Computed values

Within HSE06 (partly with r²SCAN force constants) + T-matrix and Boltzmann transport, N on O's site in ZnInGaO4 (R3m) (ordered model, (3 Ga + 1 Zn)-coordinated O site, neutral, 1 unpaired electron, 1e20 defects/cm³) (remark: the same calculation in r2SCAN missed its lab check; leaves out scattering by the defect's spin or reorientation; the real, disordered material conducts heat much less well) is found to have a lattice thermal conductivity at 300 K (along c) of 17.6 W/(m K).
A Cl dopant on a C site (Cl_C) in 4H-SiC (4H polytype, hexagonal (h) C site, charge -1, no free-carrier scattering, averaged over directions) was studied in PBEsol (partly with r²SCAN force constants) + T-matrix and Boltzmann transport (remark: the same calculation in r2SCAN missed its lab check on dopants that give free carriers; the defect's scattering is probably a little low; from a small supercell, whose images affect the defect strongly), where its lattice thermal conductivity at 300 K (1e17 defects/cm³) equals 424 W/(m K), its lattice thermal conductivity at 300 K (1e18 defects/cm³) equals 412 W/(m K), its lattice thermal conductivity at 300 K (1e19 defects/cm³) equals 336 W/(m K), its lattice thermal conductivity at 300 K (1e20 defects/cm³) equals 187 W/(m K) and its lattice thermal conductivity at 300 K (1e21 defects/cm³) equals 86.3 W/(m K).